Computed values

r2SCAN shifted to the HSE06 gap gives monoclinic CaGaF5 (C2/c, No. 15) a direct-transition absorption onset at α = 1 × 10⁴ cm⁻¹ of 8.84 eV, a computed offset of the absorption onset above the band gap of 0.38 eV, a direct-transition absorption onset at α = 10 × 10⁴ cm⁻¹ of 9.52 eV, a direct contribution to the absorption coefficient at 589 nm of 0.00 per μm and an ideal solar conversion efficiency of a 0.5 micron thick PV cell without phonon-assisted absorption of 0.0 %.
r2SCAN + SOC predicts that AgSb2 (P21/c) has a r2SCAN Eg w/ SOC of 0.54 eV.
r2SCAN meta-GGA predicts that Cu9Ag (Cmmm) has an occupation n_3d per Cu atom of 9.8, a Cu 3d-band center vs. EF (occupied states) of -2.94 eV, an occupation n_4d per Ag atom of 9.8 and an Ag 4d-band center vs. EF (occupied states) of -5.48 eV.
r2SCAN meta-GGA predicts that rhombohedral LuAu3Al7 (R-3c, No. 167) has an occupation n_5d per Lu atom of 2.3, a Lu 5d-band center vs. EF (occupied states) of -2.67 eV, an occupation n_4f per Lu atom of 14, a Lu 4f-band center vs. EF (occupied states) of -5.42 eV, an occupation n_5d per Au atom of 9.5 and an Au 5d-band center vs. EF (occupied states) of -6.23 eV.